We ran r²SCAN on BaNi2Ge2 (I4/mmm) and found that its crystallographic density Dx is 6.54 g/cm³, its crystal binding energy relative to isolated atoms is 4.31 eV/atom and its total density of states (TDOS) at EF is 0.52 per eV per atom.